Computed values

At the HSE06 on r2SCAN geometries level, an O atom (bonded to 2 In, 1 Ga and 1 Zn at 2.05 to 2.18 Å) in low-density amorphous InGaZnO4 (5.24 g/cm³) (melt-quench model no. 6, without defects) (remark: such values missed their lab check; a learned potential made the glass) shows a ¹⁷O NMR quadrupolar coupling parameter C_Q of -2.07 MHz. According to PBE0-D3(BJ)//ωB97X-D3(BJ), the dissociation of PH3 into PH2 and H in the gas phase (remark: not checked against measurements) has a bond dissociation energy (BDE) at 0 K of 3.36 eV. According to scalar-relativistic r2SCAN, the Ni–Te pair (neutral atoms, isolated) (nickel projectile, tellurium target at rest, energies in the laboratory system, classical scattering by the repulsive branch of the lowest state identified) (remark: not checked against measurements) has a stopping cross section due to elastic nuclear collisions at 146 eV of 271 eV Å², a stopping cross section due to elastic nuclear collisions at 438 eV of 527 eV Å², a stopping cross section due to elastic nuclear collisions at 1460 eV of 962 eV Å² and a stopping cross section due to elastic nuclear collisions at 4380 eV of 1530 eV Å². At the optB88-vdW//rev-vdW-DF2 level, the reaction RhCl(PF3)2(g) + 1/2 H2O(g) → Rh(s) + 2 PF3(g) + 1/4 O2(g) + HCl(g) (remark: this method missed its lab check, putting depositions too far uphill) shows an electronic contribution to the reaction energy of 1.13 eV, a free energy of reaction, ΔG_r, at 200 °C and a partial pressure of 1 bar for each gas of -0.24 eV, a free energy of reaction, ΔG_r, at 300 °C and a partial pressure of 1 bar for each gas of -0.48 eV and a free energy of reaction, ΔG_r, at 400 °C and a partial pressure of 1 bar for each gas of -0.71 eV. According to a collision-limit estimate on ωB97M-V//PBE0-D3(BJ), the gas-phase reaction Ru(CO)4(thf) → Ru(CO)3(thf) + CO (thf: tetrahydrofuran) (remark: not checked against measurements) has an upper-limit estimate of log10(k_∞ / s⁻¹) at T = 200 °C of 6.7, an upper-limit estimate of log10(k_∞ / s⁻¹) at T = 300 °C of 8.6 and an upper-limit estimate of log10(k_∞ / s⁻¹) at T = 400 °C of 10.0. According to r2SCAN+rVV10, the reaction O-H* + MoOCl4 → O-MoCl4(OH)* on amorphous SiO2 with 4.1 OH per nm² (1.45 nm² cell) (remark: one patch of a glass that a learned potential made; the product is barely a minimum; the slab has a lower form) has a product-state length of the newly formed H–O bond of 1.06 Å and a product-state length of the newly formed Mo–O bond of 1.92 Å. According to PBEsol, Pca2₁ HfO2 ((101) film, ε_xx = ε_yy = 0%) (remark: not checked against measurements) has a mean static dielectric constant at fixed strain of 22.3, a static dielectric constant perpendicular to the film plane at constant strain of 21.1, a mean optical dielectric constant of 5.14, a clamped static relative permittivity along a (long axis) of 19.9, a κ along b (static, fixed strain) of 24.7 and a static relative permittivity ε_r along the polar c-axis at constant strain of 22.2. At the r²SCAN level, the W_Cu-H_i pair in cubic Cu (Fm-3m) (108-site supercell, pair separation 4.04 Å, 1 common host neighbor, H coordinated by 6 Cu) shows an excess relaxation volume of the pair over the two separated defects combined of 0.2 Å³, a greatest distance moved by a host atom of 0.05 Å, a net Bader charge of tungsten of 0.55 e, a shortest W-Cu interatomic distance of 2.56 Å, an off-centre shift of tungsten relative to its lattice site of 0.02 Å and a net Bader charge of hydrogen of -0.29 e.